First-principles data

Y2TcO5 (C2/m), kelvin: 600 by PBEsol+DMFT on the frontier bands at 600 K, paramagnetic => paramagnet's gap by DMFT on the frontier bands 2.5 eV, paramagnet's lasting local moment along one axis by DMFT on the frontier bands 2 μB, instantaneous local moment along one axis by DMFT on the frontier bands 1.98 μB
BeH(BH4) (C2) by HSE06 => calculated least direct gap 7.03 eV
Ag3Au5S4 (P1) by r2SCAN+rVV10 => density 9.59 g/cm³, energy above competing phases 1 meV/atom, cohesive energy 3.51 eV/atom
TbIrPt2Ge4 (C2/m) by r2SCAN (remark: 4f moments left out) => net magnetic moment 0.00 μB/atom
NiCoO(PO4) (C2/c) by r2SCAN+rVV10 => calculated band gap 0.90 eV
HgCrF5 (C2/c) by r2SCAN+U => largest atomic moment 2.39 μB, magnetisation 0.00 T, lead of parallel spins over the best other order -6 meV per magnetic atom
Cs2SeCl6 (Fm-3m) by a fit to the RPA's screening (on r2SCAN's bands) => inverse range of the screening 1.24 Å⁻¹
Cs2PrSbSe (C2/m) by PBE (remark: 4f levels left out) => calculated least direct gap 1.31 eV